According to Boltzmann equation in r2SCAN, TlHf2V3O12 in R-3c (temperature: 300) has a mean fractional phonon linewidth ⟨Γ/ω⟩ at T = 300 K from r²SCAN of 14.4 %.
At the Boltzmann equation in r2SCAN level, TlIn(PO4)(OH) in Pna21 (temperature: 300) shows a mean fractional phonon linewidth ⟨Γ/ω⟩ at T = 300 K from r²SCAN of 27.7 %.
According to Boltzmann equation in r2SCAN, Cs3CdGaTe4 in P212121 (temperature: 300) has a mean fractional phonon linewidth ⟨Γ/ω⟩ at T = 300 K from r²SCAN of 10.0 %.
At the Boltzmann equation in r2SCAN level, CuMgVO4(OH) in P212121 (temperature: 300) shows a mean fractional phonon linewidth ⟨Γ/ω⟩ at T = 300 K from r²SCAN of 5.9 % and a coherence fraction κ_C/(κ_P + κ_C) at 300 K from r2SCAN BTE calculations of 39.43 %.
According to Boltzmann equation in r2SCAN, NaCoMnGeO6 in P312 (temperature: 300) has a mean fractional phonon linewidth ⟨Γ/ω⟩ at T = 300 K from r²SCAN of 1.2 % and a coherence fraction κ_C/(κ_P + κ_C) at 300 K from r2SCAN BTE calculations of 2.14 %.
According to Boltzmann equation in r2SCAN, AlSb7O19 in C2 (temperature: 300) has a mean fractional phonon linewidth ⟨Γ/ω⟩ at T = 300 K from r²SCAN of 1.2 % and a coherence fraction κ_C/(κ_P + κ_C) at 300 K from r2SCAN BTE calculations of 7.96 %.
At the Boltzmann equation in r2SCAN level, RbTlAl2O4 in Pbca shows a mean fractional phonon linewidth ⟨Γ/ω⟩ at T = 300 K from r²SCAN of 10.8 %.
According to Boltzmann equation in r2SCAN, ZnWN2 in P3m1 (temperature: 300) has a mean fractional phonon linewidth ⟨Γ/ω⟩ at T = 300 K from r²SCAN of 1.4 % and a coherence fraction κ_C/(κ_P + κ_C) at 300 K from r2SCAN BTE calculations of 1.31 %.
At the Boltzmann equation in r2SCAN level, Ge9O3N10 in P63/m (temperature: 300) shows a mean fractional phonon linewidth ⟨Γ/ω⟩ at T = 300 K from r²SCAN of 0.4 % and a coherence fraction κ_C/(κ_P + κ_C) at 300 K from r2SCAN BTE calculations of 2.46 %.
According to Boltzmann equation in r2SCAN, KNbMo2Si6N12 in P-62m (temperature: 300) has a mean fractional phonon linewidth ⟨Γ/ω⟩ at T = 300 K from r²SCAN of 0.2 % and a coherence fraction κ_C/(κ_P + κ_C) at 300 K from r2SCAN BTE calculations of 2.13 %.
According to Boltzmann equation in r2SCAN, CdMn5Al4As4Se6 in R3m (temperature: 300) has a mean fractional phonon linewidth ⟨Γ/ω⟩ at T = 300 K from r²SCAN of 1.3 % and a coherence fraction κ_C/(κ_P + κ_C) at 300 K from r2SCAN BTE calculations of 1.97 %.
At the Boltzmann equation in r2SCAN level, CeTa3S6 in R32 (temperature: 300) shows a mean fractional phonon linewidth ⟨Γ/ω⟩ at T = 300 K from r²SCAN of 0.3 % and a coherence fraction κ_C/(κ_P + κ_C) at 300 K from r2SCAN BTE calculations of 0.43 %.
At the Boltzmann equation in r2SCAN level, Tb4Fe2O9 in P21/c (temperature: 300) shows a mean fractional phonon linewidth ⟨Γ/ω⟩ at T = 300 K from r²SCAN of 4.1 % and a relative coherence contribution to the lattice thermal conductivity at 300 K (r2SCAN) of 28 %.
According to Boltzmann equation in r2SCAN, Na3LaB2S6 in P21/c (temperature: 300) has a mean fractional phonon linewidth ⟨Γ/ω⟩ at T = 300 K from r²SCAN of 9.3 %.
At the Boltzmann equation in r2SCAN level, Lu3VO7 in C2/m (temperature: 300) shows a mean fractional phonon linewidth ⟨Γ/ω⟩ at T = 300 K from r²SCAN of 2.8 % and a coherence fraction κ_C/(κ_P + κ_C) at 300 K from r2SCAN BTE calculations of 29.11 %.
According to Boltzmann equation in r2SCAN, CuSi2O5 in Pnma (temperature: 300) has a mean fractional phonon linewidth ⟨Γ/ω⟩ at T = 300 K from r²SCAN of 1.5 % and a coherence fraction κ_C/(κ_P + κ_C) at 300 K from r2SCAN BTE calculations of 7.39 %.
At the Boltzmann equation in r2SCAN level, TlBa6Zr6TaO21 in R-3 (temperature: 300) shows a mean fractional phonon linewidth ⟨Γ/ω⟩ at T = 300 K from r²SCAN of 2.7 %.
At the Boltzmann equation in r2SCAN level, TlMoF4 in P21/c (temperature: 300) shows a mean fractional phonon linewidth ⟨Γ/ω⟩ at T = 300 K from r²SCAN of 7.2 % and a relative coherence contribution to the lattice thermal conductivity at 300 K (r2SCAN) of 65 %.
According to Boltzmann equation in r2SCAN, Rb2HfTaON3 in Pbca (temperature: 300) has a mean fractional phonon linewidth ⟨Γ/ω⟩ at T = 300 K from r²SCAN of 8.5 %.
At the Boltzmann equation in r2SCAN level, Tl2GaGe2Si2BO12 in C2/c shows a mean fractional phonon linewidth ⟨Γ/ω⟩ at T = 300 K from r²SCAN of 8.6 %.
At the Boltzmann equation in r2SCAN level, TlHfO(AsO4) in Pna21 (temperature: 300) shows a mean fractional phonon linewidth ⟨Γ/ω⟩ at T = 300 K from r²SCAN of 5.5 % and a relative coherence contribution to the lattice thermal conductivity at 300 K (r2SCAN) of 63 %.
At the Boltzmann equation in r2SCAN level, Ca3Bi2O8 in I41/a (temperature: 300) shows a mean fractional phonon linewidth ⟨Γ/ω⟩ at T = 300 K from r²SCAN of 3.3 % and a coherence fraction κ_C/(κ_P + κ_C) at 300 K from r2SCAN BTE calculations of 29.27 %.
At the Boltzmann equation in r2SCAN level, Rb2Se2O7 in C2/c (temperature: 300) shows a mean fractional phonon linewidth ⟨Γ/ω⟩ at T = 300 K from r²SCAN of 33.4 %.
According to Boltzmann equation in r2SCAN, BaZnF4 in P21/c (temperature: 300) has a mean fractional phonon linewidth ⟨Γ/ω⟩ at T = 300 K from r²SCAN of 10.0 %.
According to Boltzmann equation in r2SCAN, CuTaVO6 in P21/c (temperature: 300) has a mean fractional phonon linewidth ⟨Γ/ω⟩ at T = 300 K from r²SCAN of 1.9 % and a coherence fraction κ_C/(κ_P + κ_C) at 300 K from r2SCAN BTE calculations of 11.46 %.
At the Boltzmann equation in r2SCAN level, Ba5Co2N4 in P4/ncc (temperature: 300) shows a mean fractional phonon linewidth ⟨Γ/ω⟩ at T = 300 K from r²SCAN of 6.7 % and a relative coherence contribution to the lattice thermal conductivity at 300 K (r2SCAN) of 27 %.
According to Boltzmann equation in r2SCAN, Cs3TlCu4Ge4Se12 in P4cc (temperature: 300) has a mean fractional phonon linewidth ⟨Γ/ω⟩ at T = 300 K from r²SCAN of 7.8 % and a relative coherence contribution to the lattice thermal conductivity at 300 K (r2SCAN) of 63 %.
At the Boltzmann equation in r2SCAN level, Tl2AgAl3Si3O12 in P3 shows a mean fractional phonon linewidth ⟨Γ/ω⟩ at T = 300 K from r²SCAN of 8.0 %.
At the Boltzmann equation in r2SCAN level, Sr3Ta2O8 in I41/a (temperature: 300) shows a mean fractional phonon linewidth ⟨Γ/ω⟩ at T = 300 K from r²SCAN of 3.1 % and a coherence fraction κ_C/(κ_P + κ_C) at 300 K from r2SCAN BTE calculations of 30.51 %.
According to Boltzmann equation in r2SCAN, Cs2HfTaON3 in Pbca (temperature: 300) has a mean fractional phonon linewidth ⟨Γ/ω⟩ at T = 300 K from r²SCAN of 13.6 %.
At the Boltzmann equation in r2SCAN level, La2InO2 in I4/mmm shows a mean fractional phonon linewidth ⟨Γ/ω⟩ at T = 300 K from r²SCAN of 2.6 %.
At the Boltzmann equation in r2SCAN level, PdF2-type CoF2 (temperature: 300) shows a mean fractional phonon linewidth ⟨Γ/ω⟩ at T = 300 K from r²SCAN of 3.2 % and a coherence fraction κ_C/(κ_P + κ_C) at 300 K from r2SCAN BTE calculations of 9.75 %.